DFT results

Ag on Sn's site in free-standing monolayer SnO; r²SCAN+rVV10 (remark: the carrier is lower when delocalised; an unsure charge correction; such values missed their lab check); (2+/1+) level relative to the valence band maximum: -0.95 eV; (2+/1+) level's depth below the conduction band minimum: 4.37 eV; ε(+2/+1) vs. vacuum: -6.81 eV
4H-SiC, Ir interstitial, μ$_{tot}$(q = 0) = 1 μB, μ$_{tot}$(q = -1) = 0 μB; DD-r²SCAN; (0/1−) level relative to the valence band maximum: 2.14 eV; (0/1−) level's depth below the conduction band minimum: 1.36 eV
ferroelectric LiNbO$_{3}$, Ru dopant on a Li site; r²SCAN with HSE06 band edges (remark: less sure for a partly filled d or f shell; an unsure finite-size correction; a charge may not be stable; the host's gap is unsure); (5+/4+) level relative to the valence band maximum: 0.90 eV; (5+/4+) level's depth below the conduction band minimum: 4.13 eV
InGaZnO$_{4}$ (P2/m), Li dopant on a Zn site, cation-ordered structure, total magnetic moment 2 μB for q = +1 and 1 μB for q = 0; HISS (remark: this method missed its lab check); (1+/0) level relative to the valence band maximum: 0.72 eV; (1+/0) level's depth below the conduction band minimum: 3.32 eV
an adatom of Cl on free-standing monolayer 1T-HfSe2; r²SCAN+rVV10 (remark: such values missed their lab check); (1+/1−) level relative to the valence band maximum: 0.07 eV; (1+/1−) level's depth below the conduction band minimum: 0.88 eV; ε(+1/-1) vs. vacuum: -5.83 eV
α-Al$_{2}$O$_{3}$ (R$\bar{3}$c), Al vacancy defect, μ$_{tot}$(q = -2) = 1 μB, μ$_{tot}$(q = -3) = 0 μB; HISS (remark: this method missed its lab check); (2−/3−) level relative to the valence band maximum: 2.42 eV; (2−/3−) level's depth below the conduction band minimum: 7.02 eV
rhombohedral YOF, Zn interstitial; r²SCAN with HSE06 band edges (remark: a lower state may be missing; the host's gap may be too narrow); (2+/0) level relative to the valence band maximum: 4.51 eV; (2+/0) level's depth below the conduction band minimum: 2.13 eV
cubic SrTiO3 (Pm-3m), Ta on Ti's site; r²SCAN with HSE06 band edges + a hydrogenic model with r²SCAN's band mass (remark: spin-orbit coupling matters here, and is left out; less sure for a partly filled d or f shell; the host's gap is unsure; this method missed its lab check); (1+/0) level relative to the valence band maximum: 3.33 eV; (1+/0) level's depth below the conduction band minimum: 0.00 eV
ordered Hf$_{0.5}$Zr$_{0.5}$O$_{2}$ (P$\bar{1}$), Ge dopant on a Zr site, ordered alloy; HSE06 (remark: the host's gap may be too narrow); (0/2−) level relative to the valence band maximum: 3.81 eV; (0/2−) level's depth below the conduction band minimum: 1.64 eV
Se substituting for Pt in free-standing monolayer 1T-PtSe$_{2}$; r²SCAN+rVV10 with spin–orbit coupling (remark: such values missed their lab check); (1+/0) level relative to the valence band maximum: -0.13 eV; (1+/0) level's depth below the conduction band minimum: 1.52 eV; ε(+1/0) vs. vacuum: -5.88 eV
monoclinic HfO$_{2}$ (P2$_{1}$/c), C dopant on an O site, O site type: 3 × Hf at mean 2.08 Å, spin polarization 0 μB at q = +6 and 1 μB at q = +5; HSE06 (remark: it has rearranged away from the named sites; one charge is never the lowest (negative U); an unsure charge correction); (6+/5+) level relative to the valence band maximum: 2.77 eV; (6+/5+) level's depth below the conduction band minimum: 2.95 eV
1T-SnS$_{2}$ (monolayer, free-standing), defect: Hf adatom; r²SCAN+rVV10 (remark: such values missed their lab check); (2+/1+) level relative to the valence band maximum: 0.83 eV; (2+/1+) level's depth below the conduction band minimum: 1.12 eV; ε(+2/+1) vs. vacuum: -6.29 eV
alpha-Si3N4 (P31c), Y on Si's site, on the 6c site with 4 N neighbours at a mean 1.74 Å; r²SCAN with HSE06 band edges (remark: a charge may not be stable; an unsure finite-size correction; the carriers may be the host's own; less sure for a partly filled d or f shell; the host's gap may be too narrow; this method missed its lab check); (3+/2+) level relative to the valence band maximum: 0.04 eV; (3+/2+) level's depth below the conduction band minimum: 6.10 eV
2H-MoS$_{2}$ (P6$_{3}$/mmc), F dopant on a S site; G0W0@r²SCAN + r²SCAN+rVV10 relaxation energies (remark: not converged with the cell's size; not checked against measurements); (1+/0) level relative to the valence band maximum: 0.67 eV
normal spinel MgAl$_{2}$O$_{4}$, As interstitial; HSE06 (remark: a lower state may be missing; the host's gap may be too narrow; this method missed its lab check); (0/1−) level relative to the valence band maximum: 5.04 eV; (0/1−) level's depth below the conduction band minimum: 2.14 eV
Si substituting for Hf in free-standing monolayer 1T-HfS$_{2}$; dielectric-dependent range-separated hybrid r²SCAN (remark: such values missed their lab check); (0/1−) level relative to the valence band maximum: 2.39 eV; (0/1−) level's depth below the conduction band minimum: 0.66 eV; ε(0/-1) vs. vacuum: -5.10 eV; (1−/2−) level relative to the valence band maximum: 2.83 eV; (1−/2−) level's depth below the conduction band minimum: 0.22 eV; ε(-1/-2) vs. vacuum: -4.67 eV